Computed values

## gaseous YCl2(SMe), name: dichloro(methanethiolato)yttrium
binary-encounter-Bethe (BEB) theory on Hartree-Fock orbitals with an ωB97M-V threshold results
remark: not checked against measurements; Hartree-Fock's electronic state may differ from DFT's
total electron ionization cross section at 70 eV: 16.7 Å²
total electron ionization cross section at 100 eV: 15.9 Å²
total electron ionization cross section at 200 eV: 12.3 Å²
total electron ionization cross section at 500 eV: 7.01 Å²
total electron ionization cross section at 1000 eV: 4.21 Å²

## 2×1-reconstructed silicon (100) surface with each dimer capped by one NH2 and one H, every NH2 at the same end along the row, reaction N-H* + AlMe2(OiPr) → N-AlMe(OiPr)* + CH4 (first ligand exchange), cell area 1.18 nm²
transition-state theory on RPBE//r2SCAN+rVV10 results
remark: r2SCAN+rVV10 missed its lab check on barriers
log10 surface reaction rate constant (s⁻¹, from the adsorbed state, 100 °C): 0.4
log10 surface reaction rate constant (s⁻¹, from the adsorbed state, 200 °C): 3.0
log10 surface reaction rate constant (s⁻¹, from the adsorbed state, 300 °C): 4.8
log10 surface reaction rate constant (s⁻¹, from the adsorbed state, 400 °C): 6.0

## SiO2 on the polar faces of 4H-SiC (model 4), Si atom (bonded to 4 O at 1.59 to 1.63 Å; 5.5 Å into the amorphous SiO2 from the interface at the Si face (0001) of 4H-SiC) in a stack
PBEsol ΔSCF on HSE06 geometries results
remark: atoms' shifts narrowly missed their lab check; one small model of the interface; the frozen core made Si's shifts 12% too large in test molecules; includes this model's interface dipole
core-level shift (CLS) of Si 2p from its mean binding energy at interior sites of the 4H-SiC: 2.64 eV
initial-state Si 2p binding-energy shift, referenced to the average in the 4H-SiC interior: 1.03 eV
final-state contribution to the Si 2p core-level shift relative to the mean line inside the 4H-SiC: 1.61 eV

## cristobalite-like GeSe2 (#122), Ta dopant on a Ge site, each chemical potential set to the energy per atom of the pure element
r2SCAN+rVV10 with HSE06 band edges results
remark: not checked against measurements
E_form (EF at midgap): -0.36 eV
thermodynamically stable charge state at EF = E_VBM + Eg/2: 0.00 e

## NH2-functionalized (101) face of α-cristobalite SiO2 (4.9 groups/nm²), band of the rock of CH3 bonded to C (mixed with the rock of CH3 bonded to N; rock of CH2 bonded to C and N; the highest in wavenumber of 4 such; one mode per cell) at the reacting site after the step N-H* + Hf(NEtMe)4 → N-Hf(NEtMe)3* + HNEtMe, 1.6 nm² surface cell
r2SCAN+rVV10 results
remark: not checked against measurements; one of several forms of this termination; the product may have lower forms
absolute IR intensity A per cell (E-field perpendicular to the surface): 12 km/mol

## lithium–tungsten neutral-atom pair in isolation, lowest state identified, atoms colliding head-on, vs. initial relative kinetic energy
scalar-relativistic LDA results
remark: not checked against measurements; lacks spin-orbit coupling, which matters here
internuclear separation at closest approach for E = 1 eV: 1.705 Å
internuclear separation at closest approach for E = 3 eV: 1.526 Å
internuclear separation at closest approach for E = 10 eV: 1.216 Å
internuclear separation at closest approach for E = 30 eV: 0.983 Å
internuclear separation at closest approach for E = 100 eV: 0.737 Å

## the reaction SiCl* → Cl* + Si* on Si-terminated MnP-type RhSi(011) (axes b < a < c)
optB88-vdW//rev-vdW-DF2 results
remark: not checked against measurements
ΔE_rxn (species adsorbed separately): -0.38 eV

## NH2/NH-terminated amorphous Si3N4 (4.3 NH2/nm², 4.3 NH/nm²), reaction Ru(PhEt)(Et-chd) → Ru(PhEt)* + Et-chd (Ru(PhEt)(Et-chd) = (1-ethyl-1,4-cyclohexadiene)(ethylbenzene)ruthenium) at a full inhibitor layer of acetic acid (bound by AcOH + NH2* → C2H3O2* + NH3; 4.3 per nm²), at a gas pressure of 10 Pa, in a 1.16 nm² simulation cell
transition-state theory on optB88-vdW//r2SCAN+rVV10 results
remark: not checked against measurements; a spectator ligand has slipped on or left its metal; crowded by its periodic images; from a constrained structure, not a true saddle; its edge-sharing tetrahedra may be unusually reactive; one patch of a glass that a learned potential made; the products lie above the transition state; the separated products may be too high; the slab has a lower form; with estimated vibrations
log10(r_net / s⁻¹) per site at 150 °C, competing reactions neglected: -18.4
log10(r_net / s⁻¹) per site at 250 °C, competing reactions neglected: -14.5
log10(r_net / s⁻¹) per site at 350 °C, competing reactions neglected: -12.0

## uncovered (0001) face of ruthenium, surface Ru atom (bonded to H and 9 Ru, and to 2 B of the adsorbate; level with the adsorbate-free surface's top heavy atom) beside reacted B2H6 (split into B2H5 (on Ru) and H (on Ru)), areal coverage of 0.99 per square nanometer
RPBE ΔSCF on r2SCAN+rVV10 geometries results
remark: its lab check passed, but had no case like this; other products may be lower
binding energy Eb of the ruthenium 3d5/2 level with respect to the Fermi energy after calibration to one experimental line: 279.85 eV
ΔBE(Ru 3d5/2) vs. the substrate peak: -0.14 eV

## V_O–H complex with a single H in a-InGaZnO4 (quenched at 3 K/ps), charge: -1, H–In bond: 1.79 Å, H–Ga bond: 1.95 Å, nearest O to H: 2.27 Å
r2SCAN results
remark: a learned potential made the glass; this method's wavenumbers just missed their lab check
maximum harmonic vibrational wavenumber of H: 1677 cm^-1
Bader charge on H: -0.47 e

## Si substituting for one Mo atom 0.7 Å beneath the stepped Mo(321) surface
rev-vdW-DF2 results
Si z-coordinate relative to the top atoms of the clean slab (positive towards vacuum): -0.70 Å
off-site displacement of Si: 0.07 Å
closest silicon–molybdenum contact distance: 2.64 Å
Si Bader charge: -0.43 e
maximum host-atom displacement: 0.10 Å

## gaseous OsO2F2, name: difluorodioxoosmium
r2SCAN-D4//ωB97X-D3(BJ) results
remark: not checked against measurements
VIE: 10.43 eV
first adiabatic ionization energy: 10.10 eV
electron affinity (vertical): 1.95 eV
electron affinity E(optimized neutral) − E(optimized anion): 2.95 eV
first VDE of the corresponding monoanion: 3.72 eV